Calculated properties

Q: What does RPBE on r²SCAN geometries give for amorphous Cu50Ta50 with one Cu atom replaced by Pd (averaged over sites) (remark: the same calculation in r2SCAN missed its lab check; a learned potential made the glass; only 2 sites gave a value; sites were chosen for an easy hop of the host's atom)?
A: The Q − Q_self for the vacancy hop, with Cu as the self-diffusing atom (barrier difference less binding) is -0.09 eV.

Task: estimate the r2SCAN result for a near-interface Si vacancy bearing 3 H atoms in the Si4O5N2/Si(001) stack (located in Si, interface 1 at a distance of 1.0 Å) (remark: one site in one model; shallow levels aren't counted).
Answer: most stable defect charge state with the Fermi energy at the top of the silicon valence band 1 e and stable charge q with the Fermi energy at the bottom of the Si conduction band 0.00 e

Task: estimate the ωB97M-V/SMD//B3LYP-D4 result for the third transition state in the aqueous cleavage of the Si-N bond of SiF3-N(SiH3)2 (a cluster model of silicon nitride) by water (helped by acetic acid) (3 further explicit waters, etchant at 1 mol/L, associative path; at this point: H transfer).
Answer: Si-N Wiberg bond order (bond to the leaving group) 0.58, q_IAO(central Si) 1.97 e and IAO charge on the leaving N -1.22 e

Task: estimate the r2SCAN result for an O atom (bonded to 2 In and 2 Zn; 3.29 Å from the defect) at an O vacancy (charge 0; the missing O was bonded to 1 In and 3 Zn; nearest metals In at 2.1 Å, Zn at 2.2 Å, Zn at 2.5 Å, Zn at 2.7 Å and Zn at 3.1 Å) in In-Zn-O in the amorphous phase (In:Zn at. ratio 1:5) (remark: such values missed their lab check; a learned potential made the glass; it may ionize in a larger cell).
Answer: ¹⁷O quadrupole coupling constant (C_Q) 3.40 MHz and electric-field-gradient (EFG) asymmetry η 0.43

Q: What does r2SCAN give for an O atom (neighbours Ga at 1.87 Å (which has 4 O), Zn at 2.03 Å (4 O), In at 2.19 Å (4 O); 2.61 Å from the defect) at interstitial H (charge -1; as H on metal; nearest metals Ga at 1.6 Å, In at 1.9 Å, Ga at 2.9 Å, In at 3.3 Å and Ga at 3.4 Å) in amorphous oxide with a metal composition of In:Ga:Zn = 2:3:1 (remark: not checked against measurements; a learned potential made the glass; usually not the lowest form at this charge; includes a lasting rearrangement of the glass; without the cell's charged background, about 0.2 eV higher per unit of positive charge; with the core hole its sign may differ)?
A: The initial-state O 1s binding energy relative to the average for oxygen in the defect-free film is -0.21 eV and the initial-state O 1s core-level binding energy shift relative to the same atom in the defect-free structure is 0.80 eV.

Q: What does PBE0-D3(BJ)/SMD//B3LYP-D4 give for the reaction of aqueous HF with SiH(SiH3)F-H (a cluster model of silicon) that breaks the Si-H bond (3 extra explicit H2O, [etchant] = 1 M, associative pathway) (remark: this method missed its lab check; in ωB97M-V/SMD it lies below a neighboring minimum, so is no barrier from that side)?
A: The ΔG‡(TS1) vs. separated reactants (Si–F formation + H transfer, 25 °C) is 27.9 kJ mol⁻¹.

Q: What does LDA give for wurtzite AlN co-doped with In (16.7% of cation sites) and La (16.7% of cation sites) (zero stress, one Al32In8La8N48 SQS supercell, coherent switching path through the planar layered-hexagonal structure) (remark: the same calculation in r2SCAN+rVV10 missed its lab check; real films switch at far lower fields)?
A: The intrinsic coercive field from the maximum slope of the switching path, forward is 31.8 MV/cm and the intrinsic coercive field from the maximum slope of the switching path, backward is 33.5 MV/cm.

Q: What does r²SCAN molecular dynamics give for the recoil ejection of O from the surface of m-ZrO2(001) (bare, reconstructed) (PKA: outermost O with 2 O–Zr bonds to the surface, E_PKA = 10.22 eV, direction: outward normal, cell: 1.07 nm², temperature: 0 K, one trajectory)?
A: The restoring force on the oxygen atom at t = 67.15 fs is 0.30 eV/Å and the restoring force on the oxygen atom at t = 84.96 fs is 0.10 eV/Å.

Q: What does r2SCAN give for a Ga atom (bonded to 5 O; 3.96 Å from the defect) (the lower in coupling of 2 such) at an O vacancy (charge +2; the missing O was bonded to 4 In; nearest metals In at 2.2 Å, In at 2.4 Å, In at 2.6 Å, In at 2.7 Å and In at 3.5 Å) in In-Ga-O in the amorphous phase (In:Ga at. ratio 2:1) (remark: such values missed their lab check; a learned potential made the glass)?
A: The C_Q(⁷¹Ga) is -27.8 MHz and the electric-field-gradient (EFG) asymmetry η is 0.21.

Q: What does r2SCAN give for Y-doped antipolar orthorhombic Pbca HfO2 with 6.25% Y on the cation sites and 1.56% charge-compensating O vacancies on the O sites (in-plane cell vectors of the polar phase's (111) plane scaled by +2% biaxial strain, own orientation of lowest energy, one special quasi-random Hf30Y2O63 cell) (remark: not checked against measurements)?
A: The short lattice constant of the pseudocubic cell is 5.101 Å, the intermediate axis length of the pseudocubic unit cell is 5.122 Å and the largest pseudocubic lattice parameter is 5.277 Å.

Q: What does ωB97X-D3(BJ) give for the gas-phase abstraction Rh(C2H4)2(acac) + Br → Rh(CH3C(O)CHC(CH2)O)(C2H4)2 + HBr (acac: acetylacetonate)?
A: The length of the reacting C–H bond in the first reactant is 1.10 Å, the Mayer bond index for the C-H bond that reacts in the first reactant is 0.96, the q(Rh) (Hirshfeld, reactant 1) is 0.36 e and the net atomic charge on the first reactant's reaction-site C from Hirshfeld population analysis is -0.12 e.

Task: estimate the LAK on r²SCAN geometries result for an O atom (bonded to 2 Ga and 1 Zn at 1.83 to 2.05 Å) in Ga-Zn-O in the amorphous phase (Ga:Zn at. ratio 2:1) (defect-free quenched configuration #8) (remark: such values missed their lab check; a learned potential made the glass; the sign means little, as η is near 1).
Answer: ¹⁷O quadrupole coupling constant (C_Q) -4.46 MHz